Compound, Symmetry, Functional, Result
Lu2Te3, Fddd, HSE06, calculated band gap 1.10 eV
Bi3B6O14, P1, r²SCAN, net moment 0.04 μB per atom
CaV2O6, P-31m, r²SCAN, mean electron mass 3.20 electron masses
Sr3Cu2Ga9, Immm, r²SCAN, absorption of a small sphere in water (400 to 700 nm) 13 μm²/μm³; absorption of a small sphere in water (700 to 1350 nm) 4.1 μm²/μm³
MnSe2, Cmce, r2SCAN+rVV10, states at the Fermi level per eV per atom of its element (Mn 3d) 0.17; states at the Fermi level per eV per atom of its element (Se 4p) 0.30
CaMg30NiO32, P4/mmm, r2SCAN+U, field gradient Vzz (Ca) 0.47 ×10²¹ V/m²; field gradient's asymmetry (Ca) 0.00; quadrupole coupling size (Ca) 0.459 MHz; highest NQR line (Ca) 0.098 MHz; field gradient Vzz (Ni) -5.96 ×10²¹ V/m²; field gradient's asymmetry (Ni) 0.00
Sr2CuF8, P-1, r²SCAN, effective density of valence states at 300 K 5.1e+20 per cm³; distance to the next valence band of its spin 0.17 eV; distance to the valence top of the other spin 0.10 eV
Mo4N3, Imm2, r²SCAN, mean interband ε2 from 800 to 2500 nm 41